First-principles data

GGA-PBEsol run on B2 FeCo (Pm-3m) finished: maximum site-projected spin moment = 2.704 Bohr magnetons [observed: ordered moment = 2.9 μB (for Fe)]